| compound | case | functional | remark | shortest bond length Ru-Al [Å] | longest bond length Ru-Al [Å] | shortest bond length Ru-Ru [Å] | longest bond length Ru-Ru [Å] | bond length Ru-Si (to the adsorbate) [Å] |
|---|---|---|---|---|---|---|---|---|
| clean (110)-oriented RuAl surface | surface Ru atom (bonded to 6 Al and 4 Ru, and to Si of the adsorbate; 0.1 Å above the adsorbate-free surface's top heavy atom) beside reacted SiH2 (split into SiH (on Ru) and H (on Ru)), coverage = 1.00/nm2 | r2SCAN+rVV10 | other products may be lower | 2.56 | 2.64 | 2.89 | 3.09 | 2.27 |